Simulation summary

orthorhombic YCuSi₂ (Cmcm)
functional: phonons alone in r²SCAN, at 300 K
r2SCAN electron mean free path at room temperature: 13.1 nm

orthorhombic Ni₃PtZn₄ (Pmmm)
functional: phonons alone in r²SCAN, at 300 K
r2SCAN electron mean free path at room temperature: 27.3 nm

tetragonal V₂ReH (I-4m2)
functional: phonons alone in r²SCAN, at 300 K
r2SCAN electron mean free path at room temperature: 11.0 nm

NiSc6N4 (I4/mmm)
functional: phonons alone in r²SCAN, at 300 K
r2SCAN electron mean free path at room temperature: 11.3 nm

rhombohedral ScTi₃B₆C (R3m)
functional: phonons alone in r²SCAN, at 300 K
r2SCAN electron mean free path at room temperature: 19.9 nm

trigonal CoNi₃Be₅ (P3m1)
functional: phonons alone in r²SCAN, at 300 K
r2SCAN electron mean free path at room temperature: 14.3 nm

cubic Y₄PtAu₃Sn₄ (P-43m)
functional: phonons alone in r²SCAN, at 300 K
r2SCAN electron mean free path at room temperature: 14.1 nm

LuHf3Be4Ge4 (P-6m2)
functional: phonons alone in r²SCAN, at 300 K
r2SCAN electron mean free path at room temperature: 13.6 nm

Tb3Pd4As4 (Immm)
functional: phonons alone in r²SCAN, at 300 K
r2SCAN electron mean free path at room temperature: 4.3 nm

tetragonal LiNiGe (P4/nmm)
functional: phonons alone in r²SCAN, at 300 K
r2SCAN electron mean free path at room temperature: 6.2 nm

HoNi2Si2 (I4/mmm)
functional: phonons alone in r²SCAN, at 300 K
r2SCAN electron mean free path at room temperature: 7.0 nm

rhombohedral Pt₃Ga₂ (R-3)
functional: phonons alone in r²SCAN, at 300 K
r2SCAN electron mean free path at room temperature: 10.3 nm

tetragonal DyCu₂Ge₂ (I4/mmm)
functional: phonons alone in r²SCAN, at 300 K
r2SCAN electron mean free path at room temperature: 14.3 nm

rhombohedral Sc₂WB₆ (R-3m)
functional: phonons alone in r²SCAN, at 300 K
r2SCAN electron mean free path at room temperature: 33.3 nm

cubic Ta₃Be₂GaC (Fd-3m)
functional: phonons alone in r²SCAN, at 300 K
r2SCAN electron mean free path at room temperature: 3.1 nm

tetragonal BaIr₂As₂ (I4/mmm)
functional: phonons alone in r²SCAN, at 300 K
r2SCAN electron mean free path at room temperature: 3.5 nm

TbCoGeH2 (P63/mmc)
functional: phonons alone in r²SCAN, at 300 K
r2SCAN electron mean free path at room temperature: 3.2 nm

cubic CaAu₅ (F-43m)
functional: phonons alone in r²SCAN, at 300 K
r2SCAN electron mean free path at room temperature: 6.9 nm

monoclinic Sc₅HfN₅ (C2/m)
functional: phonons alone in r²SCAN, at 300 K
r2SCAN electron mean free path at room temperature: 9.8 nm

trigonal AgZn₇Al₄ (P-3m1)
functional: phonons alone in r²SCAN, at 300 K
r2SCAN electron mean free path at room temperature: 13.6 nm

TbGaAl (P-6m2)
functional: phonons alone in r²SCAN, at 300 K
r2SCAN electron mean free path at room temperature: 6.8 nm

tetragonal Ni₆Be₅Zn₃ (P4/mmm)
functional: phonons alone in r²SCAN, at 300 K
r2SCAN electron mean free path at room temperature: 18.8 nm

rhombohedral Hf₂B₂C (R-3m)
functional: phonons alone in r²SCAN, at 300 K
r2SCAN electron mean free path at room temperature: 35.7 nm

hexagonal DyCu₂Ga₃ (P6/mmm)
functional: phonons alone in r²SCAN, at 300 K
r2SCAN electron mean free path at room temperature: 9.8 nm